DFT results

An ordered monolayer of the thiol C10H5F17S (R-SH → RS* + ½ H2, R = 1H,1H,2H,2H-perfluorodecyl) on bare Ni(111) (2.75 molecules per nm², 1 per cell) was studied in r²SCAN+rVV10 on rev-vdW-DF2 geometries (remark: not checked against measurements; uncertain by about 0.2 μB), where its coating-induced spin moment change of the ferromagnetic slab equals -0.3 μB per molecule.